DFT results

At the r2SCAN+rVV10 level, m-phase ZrO2 (P21/c) with a titanium content of 6.25% of all cations (lattice-matched to the polar phase's (001) plane under 0% biaxial strain, own minimum-energy orientation, cation disorder from a single Zr30Ti2O64 SQS) shows a Ti effective coordination number of 5.8, a d_mean(Ti), bond length of 2.016 angstrom, a Zr effective coordination number of 6.7, a d_mean(Zr), bond length of 2.140 angstrom, an O effective coordination number of 3.4 and a d_mean(O), bond length of 2.131 angstrom.
According to r2SCAN+rVV10, rutile TiO2 with 2 Ti replaced by Al and 1 oxygen vacancy in a supercell of 8 formula units (lowest-energy arrangement considered, 0% biaxial epitaxial strain, (110) film, space group Cm, No. 8) (remark: not checked against measurements) has an effective coordination number (ECoN) of Ti of 5.4, a largest deviation of Ti from its ideal lattice site of 0.44 angstrom and a largest deviation of O from its ideal lattice site of 0.28 angstrom.
At the r2SCAN+rVV10 level, non-polar orthorhombic (Pbcn) Hf0.5Zr0.5O2 with Ti on 6.25% of the cation sites (clamped to the polar phase's (001) plane at -2% biaxial strain, in its own lowest orientation, one quasi-random Hf15Zr15Ti2O64 cell) shows a Ti effective coordination number of 5.6, a d_mean(Ti), bond length of 1.961 angstrom, a Hf effective coordination number of 5.8, a d_mean(Hf), bond length of 2.074 angstrom, a Zr effective coordination number of 5.8 and a d_mean(Zr), bond length of 2.090 angstrom.
At the r2SCAN+rVV10 level, perovskite-phase CaTiO3 with 1 scandium and 1 tantalum co-substituted for titanium in every 8 formula units (lowest-energy config. found, stress σ = 0, s.g. P1) (remark: not checked against measurements) shows an effective coordination number (ECoN) of Ti of 5.8, a largest deviation of Ti from its ideal lattice site of 0.09 angstrom, an average bond length at the Ta sites of 1.974 angstrom, a minimum first-shell bond length R_min of Ta of 1.942 angstrom, an effective coordination number (ECoN) of Ta of 6 and a largest deviation of Ta from its ideal lattice site of 0.01 angstrom.